Calculated properties

Crystal & Symmetry & System & Method & Remark & Result \\
\hline
(0 1 0)-oriented monoclinic SiGe$_{2}$N$_{4}$ surface & No. 11 & 4.5 Å thick & PBE0@PBE & - & theoretical band gap 2.40 eV \\
RuRhAl2 & P4/mmm & (110) surface, 4.2 Å film & PBE & - & work function 4.85 eV \\
(0 0 1)-oriented cotunnite-type strontium dihydride surface & No. 62 & 7.2 Å thick & rSCAN & doubtful: it includes the strain energy of another functional's geometry & surface energy 0.59 J/m² \\
monoclinic cobalt nickel boride CoNiB$_{2}$ & No. 12 & - & PBE & - & density of states within about 0.2 eV of the Fermi level 0.481 states/eV per atom \\
orthorhombic cesium potassium telluride CsKTe$_{3}$ & No. 36 & - & PBE & - & transverse speed of sound in a polycrystal 1.195 km/s; elastic Debye temperature 112.5 K \\
rhombohedral ordered W$_{0.5}$Mo$_{0.5}$S$_{2}$ & No. 160 & phosphorus substituting for sulfur (PS) (site 3 of 4), 1/16 substitution & PBE+D3(BJ) & - & lattice constant a 3.167 Å; lattice constant c 35.23 Å; mean distance from the doped site to its 3 nearest neighbours 2.412 Å; change in volume per atom -1.564 % \\
rhombohedral GaBSb$_{2}$ & No. 160 & - & r2SCAN & - & lattice constant a 4.021 Å; lattice constant c 20.03 Å \\
trigonal Si$_{2}$CGe & No. 156 & tin substituting for germanium (SnGe), 1/9 substitution & LAK & doubtful: it includes the strain energy of another functional's geometry & substitution energy 1.92 eV \\
ordered Hg$_{0.4}$Zn$_{0.6}$S & - & (11$\bar{2}$0)-oriented slab, ~8 Å thick, indexed on the ordered crystal's axes, outermost S replaced by Te & r2SCAN+rVV10 & - & theoretical band gap 1.86 eV \\
CuAu-ordered Al$_{0.5}$Ga$_{0.5}$N & - & - & rSCAN & doubtful: it includes the strain energy of another functional's geometry & energy of mixing from GaN and AlN in the F-43m structure 0.515 meV/atom \\
TaB$_{2}$ (tantalum diboride) & - & (11$\bar{2}$0)-oriented slab, thickness ~9 Å, Nb replacing the outermost Ta atoms & PW91 & - & work function 4.66 eV \\
orthorhombic ordered CdSe$_{0.75}$Te$_{0.25}$ & No. 25 & aluminum substituting for cadmium (AlCd) (next to 4 Se), doped with 25% aluminum & PBE0 & - & theoretical gap between filled and empty levels 0.000 eV \\